Calculated properties

gas-phase dissociative electron attachment e⁻ + HfCl2(OEt) → HfCl(OEt) + Cl⁻ / r²SCAN-D4//ωB97X-D3(BJ) (remark: not checked against measurements; the spin-orbit correction may lower a closed shell slightly too much) / thermodynamic threshold energy at 0 K: 1.86 eV
cyclo[CH2CH2CH2CH2CH2] adsorbed on Ru(0001) / RPBE//rev-vdW-DF2 (remark: the same calculation in rev-vdW-DF2 missed its lab check) / adsorbate binding energy (negative = attractive): 0.37 eV / formation energy w.r.t. CH4(g) + H2(g): 4.48 eV
amorphous Ga2O3, O atom (neighbours Ga at 1.86 Å (which has 4 O), Ga at 1.88 Å (4 O), Ga at 1.94 Å (6 O)), quenched, defect-free, sample ID 2 / HSE06 ΔSCF on r²SCAN geometries (remark: not checked against measurements; a learned potential made the glass) / O 1s core-level shift (CLS) from the mean O binding energy in the pristine film: 0.56 eV
aqueous cleavage of the Si-O bond of Si(CH3)3-OSi(OH)3 (a cluster model of a silylated oxide or low-k film) by water (helped by F⁻), direct mechanism with no adduct intermediate, 3 additional explicit waters, etchant concentration 1 mol/L / r²SCAN-D4/SMD//B3LYP-D4 (remark: this method missed its lab check; the change with temperature is unreliable) / base-10 logarithm of the per-bond Eyring rate in s⁻¹ at 80 °C and an etchant concentration of 1 mol L⁻¹: -5.1
a free-standing (011) film of 8 cation layers cut from polar orthorhombic (Pca21) HfO2, polar axis c, with 1 HF taken up on each face per 37 Å² cell / LDA on r²SCAN+rVV10 geometries (remark: not checked against measurements) / relative energy of the parent bulk polymorph, referenced to bulk monoclinic P21/c: 48.6 meV per cation
gas-phase reaction B(allyl)Me2 → BMe2 + allyl / a collision-limit estimate on PBE0-D3(BJ) (remark: not checked against measurements) / upper-bound log10 k(p→∞) at 200 °C, with k in s⁻¹: -19.4 / upper-bound log10 k(p→∞) at 300 °C, with k in s⁻¹: -12.7 / upper-bound log10 k(p→∞) at 400 °C, with k in s⁻¹: -8.0
α-quartz SiO2 (P3221), B on Si's site next to Mg on Si's site, charge 0, spin 1/2, about C1 symmetry, nucleus: B with 3 O at 1.35 to 1.38 Å, part of the defect, 3.04 Å from the atom with the most spin / DD-PBE0 on HSE06 geometries / isotropic ¹¹B hyperfine coupling constant: -0.07 MHz / b(¹¹B) (A∥ = a + 2b): 0.73 MHz / CQ(¹¹B): 3.48 MHz / atomic spin population (Voronoi partitioning): 0.000 electrons
C15 Pt2Na, r²SCAN geometry / HSE06 + Boltzmann transport with a constant mean free path (remark: not checked against measurements) / [ρ(B) − ρ(0)]/ρ(0) (orbital, B ⊥ J, mean of three axes, Bλ = 100 T nm): 1.4 % / [ρ(B) − ρ(0)]/ρ(0) (orbital, B ⊥ J, mean of three axes, Bλ = 1000 T nm): 36 % / orbital Δρ/ρ (B ∥ I, three-axis average, Bℓ = 100 T nm): 0.69 % / orbital Δρ/ρ (B ∥ I, three-axis average, Bℓ = 1000 T nm): 13 %
dissociation of adsorbed SiH2N(CH3)2 into adsorbed SiHN(CH3)2 and H on the Ni/Si-terminated NiSi(111) surface / r²SCAN+rVV10//rev-vdW-DF2 (remark: not checked against measurements) / reaction energy with each species adsorbed separately: -0.66 eV
Ga3Nb2Hf3 (P63/mcm), r²SCAN geometry / r²SCAN with spin–orbit coupling / ρλ along the a axis at constant λ: 35.1 ×10⁻¹⁶ Ω m² / ρ₀λ product along c (constant mean free path approximation): 26.1 ×10⁻¹⁶ Ω m² / product of bulk resistivity and electron mean free path ρ0λ (constant λ, conductivity averaged over directions): 31.5 ×10⁻¹⁶ Ω m²
a-Si2N2O, reaction Si-O + NH3 → Si-NH2 + H-O of one molecule with one Si-O bond, at a typical Si–O–Si linkage of 122°, breaking bond 1.61 Å, target Si bonded to 3 O and 1 N, leaving O to 2 Si / PBE0-D3(BJ) on r²SCAN+rVV10 geometries (remark: not checked against measurements; a learned potential made the glass; other bonds change too) / energy of the pre-reaction complex relative to the gas-phase molecule and the bare glass: 0.09 eV
CNH2* on the Si-terminated RhSi(011) surface (MnP structure type, axes b < a < c) / rev-vdW-DF2 (remark: this method missed its lab check) / E_form (ref. CH4(g), NH3(g), H2(g)): 1.97 eV
Pca2₁ Hf0.5Zr0.5O2 with an uncompensated oxygen-vacancy concentration of 1.56% of the O sublattice, (111) thin film under -2% epitaxial strain, equal biaxial, one Hf16Zr16O63 SQS supercell, single-domain, Cartesian 1 along the longest lattice vector of the polar cell, 3 along +P with fluorite as the zero of polarization / DFT-r2SCAN (remark: not checked against measurements) / elastic stiffness constant C11: 418 GPa / elastic stiffness constant C22: 410 GPa / elastic stiffness constant C33: 381 GPa / elastic stiffness constant C23: 136 GPa / elastic stiffness constant C13: 130 GPa / elastic stiffness constant C12: 173 GPa
dissociative electron attachment to gas-phase ReO2Cl2 yielding Cl⁻ and ReO2Cl / CCSD(T)//ωB97X-D3(BJ) (remark: not checked against measurements; some of this molecule's thresholds have a large triples correction) / thermodynamic threshold energy at 0 K: -0.44 eV
4H-SiC, B-on-Si substitution paired with a B-on-C substitution, 4H polytype, charge -1, spin 1/2, on the hexagonal site of Si and the quasi-cubic site of C, about Cs symmetry, nucleus: Si with 3 C at 1.89 to 1.91 Å and 1 B at 1.94 Å, 1.94 Å from the atom with the most spin / r²SCAN on HSE06 geometries / atomic spin population (Voronoi partitioning): 0.008 electrons
surface vacancy in fcc Cu(210), ideal bulk termination / DFT-PBEsol (remark: the same calculation in r2SCAN missed its lab check on pure metals' adatoms; this ideal face wouldn't be stable in equilibrium) / migration barrier parallel to [001]: 0.66 eV / migration barrier perpendicular to [001]: 0.76 eV
aqueous [Cu(C2H3O2)(H2O)], linear, singlet, ligand bound by 1 carboxyl O; ligand, in any protonation state: acetate / ωB97M-V/SMD//B3LYP-D4 with no outer waters / HOMO eigenvalue: -9.162 eV / lowest virtual orbital energy εL (possibly a diffuse state): 0.576 eV / solvation free energy (continuum model): -104.8 kJ/mol / molecular dipole moment: 9.78 D
reactant-side complex (gas-phase silylation, NiCl2 + Si2H6 → Ni(SiH3)Cl + SiH3Cl), S = 1 / ωB97X-D3(BJ) / nickel–chlorine distance for the bond that the reaction cleaves: 2.19 Å / Ni–Cl Mayer BO (bond cleaved in the reaction): 0.84 / Si–Si distance (breaking bond): 2.32 Å / Mayer bond order of the silicon–silicon bond that breaks during the reaction: 0.89 / Ni–Si separation for the bond created by the reaction: 2.69 Å / Ni-Si Mayer bond order (bond formed by the reaction): 0.25
In2O3(001) (bixbyite, Ia-3) with an amorphous Al2O3 overlayer, O atom (bonded to 4 In at 2.12 to 2.22 Å; 7.4 Å into the bixbyite In2O3 from the interface) in a stack / HSE06 ΔSCF (remark: atoms' shifts narrowly missed their lab check; one small model of the interface) / core-level O 1s binding-energy shift (relative to the mean line inside the bixbyite In2O3): 0.04 eV
free pair of neutral lithium and technetium atoms, energies in the center-of-mass system, collision at zero impact parameter, lowest state found / scalar-relativistic Hartree-Fock (remark: not checked against measurements) / apsis of the collision at 1000 eV: 0.3192 Å / apsis of the collision at 3000 eV: 0.1844 Å
dissociation of gaseous InH(OH) into InH and OH / ωB97M-V//ωB97X-D3(BJ) (remark: not checked against measurements) / ΔE_diss(0 K): 2.41 eV
Mg/W co-substituted ZrO2 (monoclinic, P21/c) with cation fractions of 3.12% and 3.12%, respectively, cell and ions relaxed to zero stress, single Zr30MgWO64 SQS cell / r²SCAN+rVV10 (remark: not checked against measurements) / pseudocubic short-axis length: 5.118 Å / intermediate pseudocubic lattice constant: 5.217 Å / largest of the three pseudocubic cell lengths: 5.281 Å
breaking of the Si-Sn bond in a cluster model of SiGeSn, SiF3-SnH3, on reaction with OH⁻ in the aqueous phase, 1 M etchant, 3 more waters treated explicitly, associative channel / ωB97M-V/SMD//B3LYP-D4 (remark: this method missed its lab check; rough, as its top isn't a saddle) / Gibbs free energy barrier at 25 °C (largest rise from the reactants or any preceding minimum): 35.8 kJ/mol / base-10 logarithm of the per-bond Eyring rate in s⁻¹ at 25 °C and an etchant concentration of 1 mol L⁻¹: 6.5
La-doped wurtzite Al0.83Sc0.17N with La on 4.17% of cation sites, zero stress, single Al38Sc8La2N48 SQS, homogeneous polarization switching via the nonpolar h-BN-like phase / HSE06 on r²SCAN+rVV10 geometries / theoretical band-gap energy (at the transition state): 3.33 eV